Simulation summary

GaN, As_N-V_N associate, charge 0, spin 1/2, about Cs symmetry, nucleus: Ga with 3 N at 1.95 to 1.97 Å and 1 Ga at 2.61 Å, 3.21 Å from the atom with the most spin / DD-PBE0 on HSE06 geometries / CQ(⁶⁹Ga) 20.6 MHz / Voronoi spin population of the atom 0.099 electrons
β-Ga2O3 (space group C2/m, #12), Mn_Ga, charge 0, spin 2, on the Ga site with 6 O at a mean 2.00 Å, about C1 symmetry, nucleus: Ga with 4 O at 1.83 to 1.87 Å, 3.28 Å from the atom with the most spin, mean of 2 alike / DD-PBE0 on HSE06 geometries / CQ(⁶⁹Ga) 14.8 MHz / Voronoi spin population of the atom 0.003 electrons